hydroxylated m-ZrO₂(1̄11) surface (4.5 bridging OH/nm²), reaction O-H* + MoCp2H2 → O-MoH(C5H5)2* + H2 (MoCp2H2 = bis(cyclopentadienyl)dihydridomolybdenum), A = 1.33 nm², P = 10 Pa by transition-state theory on ωB97M-V//r2SCAN+rVV10 (remark: r2SCAN+rVV10 missed its lab check on sticking probabilities; includes a rearrangement of the surface; with estimated vibrations) → log k (base 10, k in s⁻¹) for the surface reaction from the adsorbed state at 250 °C -8.6
bare CoSi2(111), ending in a Si-Co-Si trilayer, reacted NF3 (split into N (on Co and Si) and 3 × F (on Si)), coverage 0.91 per nm² by r2SCAN on r2SCAN+rVV10 geometries (remark: other products may be lower) → Φ (with adsorbate) 5.66 eV
GaN, layered hexagonal, buckling suppressed by constraint, Sc dopant on 33.3% of cation sites, in-plane cell vectors of the wurtzite phase's (0001) plane scaled by +1% biaxial strain, one special quasi-random Ga₃₂Sc₁₆N₄₈ cell by PBEsol (remark: not checked against measurements) → energy difference from the wurtzite film, E − E_film(wurtzite) 247.2 meV per formula unit
wurtzite aluminium nitride (P6₃mc, #186), nickel atom occupying an aluminum lattice site (NiAl), total magnetic moment 3 μB for q = 0 and 2 μB for q = -1 by HISS (remark: this method missed its lab check) → acceptor ionization energy (0/-1) 2.34 eV, transition level ε(0/-1) measured down from the CBM 4.28 eV